compound	symmetry	method	lowest ω_opt(Γ) (< 0 if imaginary) [cm⁻¹]
C4H10N2S4	P21/c	vdW-DF3-opt2	38.02
MnNi12Pd3	P4/mmm	PET-OMat-S (machine-learned potential)	74.60
Au2CuNiSn2	Immm	PET-OMat-S (machine-learned potential)	47.33
GdGe2Mg4Ni	R-3m	MACE-MPA-0 (machine-learned potential)	62.74